Task: estimate the HSE06@PBE result for In2GaAlN4 in Cm (+1.5% uniaxial strain along [100]).
Answer: calculated electronic band gap 1.51 eV

Q: What does LDA (VWN) give for alpha-Zr in P63/mmc?
A: The N(E) within ~0.2 eV of E_F is 1.174 states/eV per atom and the mean Fermi velocity ⟨v_F⟩ is 3.101 10⁵ m/s.